Calculated properties

Calculations on Ag2Hf3Mg2 [No. 65] with DFT-r2SCAN yield a field gradient Vzz (Mg) of -0.42 ×10²¹ V/m², a field gradient's asymmetry (Mg) of 0.77, a quadrupole coupling size (Mg) of 2.04 MHz, a highest NQR line (Mg) of 0.559 MHz, a field gradient Vzz (Ag) of 1.30 ×10²¹ V/m² and a field gradient's asymmetry (Ag) of 0.64. With DFT-r2SCAN, we obtain for Pd7HfP2 [No. 139] a field gradient Vzz (Hf) of -1.39 ×10²¹ V/m², a field gradient's asymmetry (Hf) of 0.00, a quadrupole coupling size (Hf) of 113 MHz, a highest NQR line (Hf) of 24.3 MHz, a field gradient Vzz (P) of 2.11 ×10²¹ V/m² and a field gradient's asymmetry (P) of 0.00. Calculations on C7H12N4O3S [No. 4] with r2SCAN+rVV10 yield a field gradient Vzz (S) of -2.32 ×10²¹ V/m², a field gradient's asymmetry (S) of 0.53, a quadrupole coupling size (S) of 3.90 MHz and a highest NQR line (S) of 2.04 MHz. With DFT-r2SCAN, we obtain for Ir2NiCa2 [No. 71] a field gradient Vzz (Ca) of -3.18 ×10²¹ V/m², a field gradient's asymmetry (Ca) of 0.61, a quadrupole coupling size (Ca) of 3.14 MHz, a highest NQR line (Ca) of 0.645 MHz, a field gradient Vzz (Ni) of 3.45 ×10²¹ V/m² and a field gradient's asymmetry (Ni) of 0.99. Calculations on Sn2PdRhBa [No. 129] with DFT-r2SCAN yield a field gradient Vzz (Pd) of -3.32 ×10²¹ V/m², a field gradient's asymmetry (Pd) of 0.00, a quadrupole coupling size (Pd) of 53.0 MHz and a highest NQR line (Pd) of 15.9 MHz. With DFT-r2SCAN, we obtain for AgInMo2O8 [P-3m1] a field gradient Vzz (Ag) of -5.23 ×10²¹ V/m², a field gradient's asymmetry (Ag) of 0.00, a field gradient Vzz (In) of -3.09 ×10²¹ V/m², a field gradient's asymmetry (In) of 0.00, a quadrupole coupling size (In) of 57.7 MHz and a highest NQR line (In) of 9.62 MHz. Calculations on ZnNiCo2C [No. 123] with DFT-r2SCAN yield a field gradient Vzz (C) of -0.04 ×10²¹ V/m² and a field gradient's asymmetry (C) of 0.00. Calculations on CuPdHf6 [No. 139] with DFT-r2SCAN yield a field gradient Vzz (Pd) of -3.03 ×10²¹ V/m², a field gradient's asymmetry (Pd) of 0.00, a quadrupole coupling size (Pd) of 48.3 MHz, a highest NQR line (Pd) of 14.5 MHz, a field gradient Vzz (Cu) of -3.24 ×10²¹ V/m² and a field gradient's asymmetry (Cu) of 0.00. With DFT-r2SCAN, we obtain for PbCa3S4 [No. 47] a field gradient Vzz (Pb) of -10.0 ×10²¹ V/m² and a field gradient's asymmetry (Pb) of 0.05. Calculations on Fr2LiYbI6 [Fm-3m] with r2SCAN+rVV10 yield a field gradient Vzz (Fr) of -0.37 ×10²¹ V/m², a field gradient's asymmetry (Fr) of 0.00, a field gradient Vzz (Li) of 0.00 ×10²¹ V/m², a field gradient Vzz (I) of 15.5 ×10²¹ V/m², a field gradient's asymmetry (I) of 0.17 and a quadrupole coupling size (I) of 258 MHz. Calculations on Ca3Au2As [P-3m1] with DFT-r2SCAN yield a field gradient Vzz (As) of 1.54 ×10²¹ V/m², a field gradient's asymmetry (As) of 0.00, a quadrupole coupling size (As) of 11.6 MHz and a highest NQR line (As) of 5.80 MHz. Calculations on WGa4 [Im-3m] with DFT-r2SCAN yield a field gradient Vzz (W) of 0.00 ×10²¹ V/m², a field gradient Vzz (Ga) of -22.2 ×10²¹ V/m², a field gradient's asymmetry (Ga) of 0.00, a quadrupole coupling size (Ga) of 91.8 MHz and a highest NQR line (Ga) of 45.9 MHz. Calculations on Pd7Co [No. 225] with DFT-r2SCAN yield a field gradient Vzz (Co) of 0.00 ×10²¹ V/m². With DFT-r2SCAN, we obtain for double perovskite YBa2SbO6 [No. 225] a field gradient Vzz (Ba) of 0.00 ×10²¹ V/m², a field gradient Vzz (Y) of 0.00 ×10²¹ V/m², a field gradient Vzz (Sb) of 0.00 ×10²¹ V/m², a field gradient Vzz (O) of 6.52 ×10²¹ V/m², a field gradient's asymmetry (O) of 0.00 and a quadrupole coupling size (O) of 4.04 MHz. With DFT-r2SCAN, we obtain for Pd3Mg2As2 [No. 12] a field gradient Vzz (Mg) of 0.89 ×10²¹ V/m², a field gradient's asymmetry (Mg) of 0.06, a quadrupole coupling size (Mg) of 4.27 MHz, a highest NQR line (Mg) of 1.28 MHz, a field gradient Vzz (As) of -5.26 ×10²¹ V/m² and a field gradient's asymmetry (As) of 0.99. With r2SCAN+U, we obtain for Na2CeVF8 [P2/m] a field gradient Vzz (Na) of 1.17 ×10²¹ V/m², a field gradient's asymmetry (Na) of 0.48, a quadrupole coupling size (Na) of 2.94 MHz, a highest NQR line (Na) of 1.52 MHz, a field gradient Vzz (V) of 8.98 ×10²¹ V/m² and a field gradient's asymmetry (V) of 0.46. With r2SCAN+U, we obtain for NiAu2AlO6 [C2/c] a field gradient Vzz (Ni) of 4.17 ×10²¹ V/m², a field gradient's asymmetry (Ni) of 0.24, a quadrupole coupling size (Ni) of 16.3 MHz, a highest NQR line (Ni) of 8.25 MHz, a field gradient Vzz (Al) of 2.57 ×10²¹ V/m² and a field gradient's asymmetry (Al) of 0.74. With r2SCAN+rVV10, we obtain for SnLa4Te2Se [No. 10] a field gradient Vzz (Sn) of 1.17 ×10²¹ V/m², a field gradient's asymmetry (Sn) of 0.49, a field gradient Vzz (Se) of -2.11 ×10²¹ V/m² and a field gradient's asymmetry (Se) of 0.10. With r2SCAN+rVV10, we obtain for BaSr2MgI8 [P2/m] a field gradient Vzz (Ba) of 5.53 ×10²¹ V/m², a field gradient's asymmetry (Ba) of 0.54, a quadrupole coupling size (Ba) of 31.5 MHz, a highest NQR line (Ba) of 16.5 MHz, a field gradient Vzz (Sr) of 0.92 ×10²¹ V/m² and a field gradient's asymmetry (Sr) of 0.50. With r2SCAN+rVV10, we obtain for Ba6P3Br2Cl [No. 164] a field gradient Vzz (Br) of -1.56 ×10²¹ V/m², a field gradient's asymmetry (Br) of 0.00, a quadrupole coupling size (Br) of 11.7 MHz, a highest NQR line (Br) of 5.83 MHz, a field gradient Vzz (Cl) of -1.48 ×10²¹ V/m² and a field gradient's asymmetry (Cl) of 0.00. With DFT-r2SCAN, we obtain for Al5Ag12Sr2 [No. 166] a field gradient Vzz (Sr) of 2.93 ×10²¹ V/m², a field gradient's asymmetry (Sr) of 0.00, a quadrupole coupling size (Sr) of 21.6 MHz and a highest NQR line (Sr) of 3.60 MHz. Calculations on C22H10Cl2F2O4 [P21/c] with r2SCAN+rVV10 yield a field gradient Vzz (Cl) of 35.9 ×10²¹ V/m², a field gradient's asymmetry (Cl) of 0.07, a quadrupole coupling size (Cl) of 70.9 MHz, a highest NQR line (Cl) of 35.5 MHz, a field gradient Vzz (F) of 27.3 ×10²¹ V/m² and a field gradient's asymmetry (F) of 0.22. Calculations on GaCu2YSr2O7 [No. 46] with DFT-r2SCAN yield a field gradient Vzz (Cu) of -6.52 ×10²¹ V/m², a field gradient's asymmetry (Cu) of 0.05, a quadrupole coupling size (Cu) of 34.7 MHz, a highest NQR line (Cu) of 17.3 MHz, a field gradient Vzz (Ga) of -9.34 ×10²¹ V/m² and a field gradient's asymmetry (Ga) of 0.21. With DFT-r2SCAN, we obtain for Ir3MnCa2 [No. 166] a field gradient Vzz (Ca) of -0.54 ×10²¹ V/m², a field gradient's asymmetry (Ca) of 0.11, a quadrupole coupling size (Ca) of 0.530 MHz, a highest NQR line (Ca) of 0.113 MHz, a field gradient Vzz (Mn) of -7.76 ×10²¹ V/m² and a field gradient's asymmetry (Mn) of 0.14.